Computed values

We ran optB88-vdW//r2SCAN+rVV10 on the reaction Ru(cymene)(chd) → Ru(cymene)* + chd (Ru(cymene)(chd) = (1,3-cyclohexadiene)(p-cymene)ruthenium) on a-Al2O3 slab with 7.2 surface OH per nm² (cell footprint 1.11 nm²) (remark: r2SCAN+rVV10 missed its lab check on barriers; a lower path may exist; crowded by its periodic images; one patch of a glass that a learned potential made; the products lie above the transition state; the saddle may be that of another motion; the slab has a lower form) and found that its transition-state energy referenced to the reactants at infinite separation is -0.13 eV.
When the reaction Ru(EtCp)* + H2 → RuH* + EtCpH on amorphous Si3N4 with 4.3 NH2 and 4.3 NH per nm², carrying the product of N-H* + Ru(EtCp)(dmpd) → N-Ru(EtCp)* + Hdmpd (1.16 nm² cell) is calculated with HSE06-D3(BJ)//r2SCAN+rVV10 (remark: not checked against measurements; a lower path may exist; its edge-sharing tetrahedra may be unusually reactive; one patch of a glass that a learned potential made; the precursor's own reaction is doubtful; the reference surface relaxed to a lower form; the slab has a lower form; the surface rearranged as it relaxed), the transition-state energy referenced to the reactants at infinite separation is 0.71 eV.
We ran optB88-vdW//r2SCAN+rVV10 on the reaction O-H* + RuO4 → O-RuO3(OH)* at a full inhibitor layer of methanesulfonic acid (bound by MeSO3H + OH* → CH3SO3* + H2O; 3.4 per nm²), less one molecule per cell, on amorphous SiO2 with 4.1 OH per nm² (1.45 nm² cell) (remark: not checked against measurements; one patch of a glass that a learned potential made; the slab has a lower form) and found that its transition-state energy referenced to the reactants at infinite separation is 0.76 eV, its ΔE‡ (from the adsorbed state) is 1.43 eV, its change in transition-state energy due to the inhibitor (inhibited − uninhibited, most favorable site on each) is 0.23 eV and its final-state energy with products adsorbed, relative to reactants at infinite separation is 0.51 eV.
When the reaction Hf(NMe2)4 → Hf(NMe2)3* + NMe2* (Hf(NMe2)4 = tetrakis(dimethylamido)hafnium) at a full inhibitor layer of pyrrole (bound by pyrrole → C4H4N* + ½ H2; 4.0 per nm²) on clean Cu(111) (cell footprint 1.48 nm²) is calculated with r2SCAN+rVV10 (remark: not checked against measurements; the inhibitors move aside, over an unknown barrier), the transition-state energy referenced to the reactants at infinite separation is -0.02 eV, the ΔE‡ (from the adsorbed state) is 0.81 eV and the final-state energy with products adsorbed, relative to reactants at infinite separation is -0.95 eV.
When the reaction [C4H9O3P]H* + MoO2Cl2 → [C4H9O3P]MoO2Cl* + HCl at a full inhibitor layer of butylphosphonic acid (bound by BuPO3H2 + OH* → PC4H10O3* + H2O; 4.7 per nm²) on a-Ta2O5 slab with 4.7 surface OH per nm² (cell footprint 1.27 nm²) is calculated with rev-vdW-DF2//r2SCAN+rVV10 (remark: not checked against measurements; one patch of a glass that a learned potential made; the slab has a lower form), the transition-state energy referenced to the reactants at infinite separation is 0.86 eV, the ΔE‡ (from the adsorbed state) is 1.26 eV, the final-state energy with products adsorbed, relative to reactants at infinite separation is 0.80 eV and the overall energy change of reaction from isolated reactants to isolated products is 0.43 eV.
When the reaction [C4H10N]* + MoO2Cl2 → Cl* + [C4H10N]MoO2Cl* at a full inhibitor layer of butylamine (bound by BuNH2 → C4H10N* + ½ H2; 5.6 per nm²) on bare (100) face of TiN (cell footprint 1.78 nm²) is calculated with r2SCAN+rVV10 (remark: not checked against measurements; from a constrained structure, not a true saddle; the top may be a constrained point on the way into the layer), the transition-state energy referenced to the reactants at infinite separation is -0.50 eV.
When the reaction Ru(tmm)(CO)3 → Ru(tmm)(CO)3* (between the inhibitors; Ru(tmm)(CO)3 = tricarbonyl(trimethylenemethane)ruthenium) at a full inhibitor layer of ethanol (bound by EtOH → C2H5O* + ½ H2; 5.9 per nm²) on clean Mo(110) (cell footprint 1.54 nm²) is calculated with optB88-vdW//r2SCAN+rVV10 (remark: not checked against measurements; the inhibitors move aside, over an unknown barrier; the top may be a constrained point on the way into the layer), the transition-state energy referenced to the reactants at infinite separation is 1.05 eV and the ΔE‡ (from the adsorbed state) is 1.59 eV.
We ran rev-vdW-DF2//r2SCAN+rVV10 on the reaction MoCl5 → MoCl4* + Cl* at a full inhibitor layer of trimethoxy(phenyl)silane (bound by SiPh(OMe)3 → SiC9H13O3* + ½ H2; 1.3 per nm²), less one molecule per cell, on clean W(110) (cell footprint 1.48 nm²) (remark: not checked against measurements; an unconfirmed saddle) and found that its transition-state energy referenced to the reactants at infinite separation is -6.15 eV, its ΔE‡ (from the adsorbed state) is 0.11 eV and its change in transition-state energy due to the inhibitor (inhibited − uninhibited, most favorable site on each) is -0.01 eV.
When the reaction Hf(NEtMe)4 → C12H31HfN4* + H* (by C-H scission; Hf(NEtMe)4 = tetrakis(ethylmethylamido)hafnium) at a full inhibitor layer of butanal (bound by butanal → C4H7O* + ½ H2; 3.8 per nm²) on clean Ru(0001) (cell footprint 1.57 nm²) is calculated with rev-vdW-DF2//r2SCAN+rVV10 (remark: not checked against measurements; an unconfirmed saddle; the inhibitors move aside, over an unknown barrier), the transition-state energy referenced to the reactants at infinite separation is 0.69 eV, the ΔE‡ (from the adsorbed state) is 1.37 eV and the change in transition-state energy due to the inhibitor (inhibited − uninhibited, most favorable site on each) is 3.40 eV.
When the reaction Si-O + HCl → Si-Cl + H-O of one molecule with one Si-O bond in organosilicate glass (SiCOH) with one methyl group to three Si (modelled as Si30C10O55H30) (at one 1.62 Å bond picked for a low transition state, with the attacked Si bonded to 4 O, and the leaving O to 2 Si at an angle of 122° to the bond) is calculated with r2SCAN on r2SCAN+rVV10 geometries (remark: barely checked against measurements; the glass is a bond-switching model; probably about 0.2 eV too low, to judge by coupled cluster on molecules), the ΔE‡ (relative to the separated gas molecule and glass) is 0.99 eV and the activation energy relative to the molecule's lowest-energy state next to the bond is 1.21 eV.
When the reaction Si-O + HF → Si-F + H-O of one molecule with one Si-O bond in amorphous Si4O5N2 (at one 1.64 Å bond picked for a low transition state, with the attacked Si bonded to 3 O and 1 N, and the leaving O to 2 Si at an angle of 125° to the bond) is calculated with r2SCAN+rVV10 (remark: barely checked against measurements; a learned potential made the glass; probably about 0.2 eV too low, to judge by coupled cluster on molecules; the attacked bond doesn't fully break), the ΔE‡ (relative to the separated gas molecule and glass) is 0.22 eV and the activation energy relative to the molecule's lowest-energy state next to the bond is 0.56 eV.
We ran r2SCAN on r2SCAN+rVV10 geometries on the reaction Si-O + H2 → Si-H + H-O of one molecule with one Si-O bond in phosphorus-doped oxide (PSG) with 1 P per 8 Si (Si32P4O74 cell) (attack at the Si of one SiO4 unit, 1.63 Å bond taken as typical, leaving O shared by 2 Si with a bridging angle of 130°) (remark: barely checked against measurements; the glass is a bond-switching model; probably about 0.2 eV too low, to judge by coupled cluster on molecules) and found that its ΔE‡ (relative to the separated gas molecule and glass) is 2.78 eV and its activation energy relative to the molecule's lowest-energy state next to the bond is 2.81 eV.